DFT results

* amorphous InGaZnO₄ quenched at 3 K/ps, O atom (bonded to 2 In, 1 Ga and 1 Zn; 3.91 Å from the defect) at an O vacancy holding one H (charge +1; as H on metal; the missing O was bonded to 2 Ga and 1 Zn; nearest metals Ga at 1.7 Å, Zn at 1.8 Å, Ga at 2.1 Å, Zn at 3.6 Å and In at 3.6 Å): HSE06 on r²SCAN geometries (remark: such values missed their lab check; a learned potential made the glass; includes a lasting rearrangement of the glass) ¹⁷O QCC (C_Q) -2.50 MHz
* α-quartz SiO2 (P3221), B on Si's site next to Ge on Si's site, charge +1, spin 1, about C1 symmetry, nucleus: O with 1 B at 1.41 Å and 1 Si at 1.66 Å, 2.2 Å from the atom with the most spin: PBEsol on HSE06 geometries (remark: HSE06, which gave the structure, may spread the hole too far) ¹⁷O Fermi contact term -16.9 MHz, electron–nuclear dipolar coupling constant T for ¹⁷O (A∥ = A_iso + 2T) -20.5 MHz, nuclear quadrupole coupling constant of ¹⁷O 4.95 MHz, Voronoi atomic spin population ρ 0.309 electrons